First-principles data

orthorhombic HfZr2TiO8 (space group C222, orthorhombic) was studied in DFT (PBEsol), where its electron effective mass m* equals 0.83 m_0.

Within DFT (PBE), tetragonal HfZr3O8 (space group P-42m, tetragonal) ((110)-plane biaxial strain: -3%) is found to have an electron effective mass m* of 1.28 m_0.

cubic TlPbI3 (space group Pm-3m, cubic) was studied in r2SCAN meta-GGA, where its electron effective mass m* equals 0.17 m_0.

orthorhombic BaPbZr2O6 (space group Pmm2, orthorhombic) (+3% biaxial strain parallel to (001), zero out-of-plane strain) was studied in DFT (PBE) (remark: doubtful), where its electron effective mass m* equals 0.76 m_0.

Within DFT (PBEsol), orthorhombic Sc2In3Al3N8 (space group Cmm2, orthorhombic) is found to have an electron effective mass m* of 0.24 m_0.

Within DFT (PBE), anti-CdCl2-type Cs2O (at a pressure of 4 GPa) is found to have an electron effective mass m* of 0.34 m_0.

tetragonal SnCdO2 (space group P4/nmm, tetragonal) was studied in DFT-LDA, where its electron effective mass m* equals 0.45 m_0.

Within DFT (PBE), monoclinic Zn2SnGeN4 (space group Pc, monoclinic) is found to have an electron effective mass m* of 0.09 m_0.

rhombohedral AsFeO3 (space group R3m, rhombohedral) (+4.5% shear deformation between [1-100] and [0001]) was studied in DFT (PBE) (remark: doubtful), where its electron effective mass m* equals 4.45 m_0.

Within DFT (PBEsol), monoclinic ZnSeO4 (space group P2/c, monoclinic) (remark: doubtful: the gap is so narrow that the bands may be inverted) is found to have an electron effective mass m* of 0.19 m_0.

tetragonal SrPbTi2O6 (space group P4/mmm, tetragonal) (-1% strain applied along the [001] axis) was studied in WC (remark: doubtful), where its electron effective mass m* equals 0.61 m_0.

Within revPBE, tetragonal KNaHI (space group P4mm, tetragonal) is found to have an electron effective mass m* of 0.43 m_0.

A 2D form of AsSbSTe2 (in-plane εxx = εyy = +1.5%) was studied in PBE+D3(BJ), where its electron effective mass m* equals 0.11 m_0.

Within TPSS, monoclinic LaSb3O8 (space group Cm, monoclinic) (in the unit cell of LaBi3O8) is found to have an electron effective mass m* of 1.38 m_0.

monoclinic Pb2ScTaS6 (space group C2/m, monoclinic) (-0.5% strain applied along the [100] axis) was studied in DFT (PBE) (remark: doubtful), where its electron effective mass m* equals 0.45 m_0.

rhombohedral ScInO3 (space group R32, rhombohedral) (+3% biaxial strain parallel to (0001), zero out-of-plane strain) was studied in DFT (PBEsol), where its electron effective mass m* equals 0.33 m_0.